Formula & Space group & Functional & Bulk modulus in the Reuss approximation at T = 300 K from the r2SCAN meta-GGA [GPa] & observed \\
\hline
In2SbP & I-42d & r²SCAN, Reuss's bound at 300 K & 53.1 & - \\
monoclinic Ca$_2$Nb$_2$O$_7$ & - & r²SCAN, Reuss's bound at 300 K & 113.5 & - \\
orthorhombic MoRhP & Pnma & r²SCAN, Reuss's bound at 300 K & 242.9 & - \\
rhombohedral Zr$_3$NbC$_4$ & R$\bar{3}$m & r²SCAN, Reuss's bound at 300 K & 242.2 & - \\
ScAlO$_3$ perovskite & Pnma & r²SCAN, Reuss's bound at 300 K & 216.2 & bulk modulus 218 GPa (GdFeO3-type perovskite, isothermal, from high-pressure compression) \\
CrB-type YGe & - & r²SCAN, Reuss's bound at 300 K & 80.1 & - \\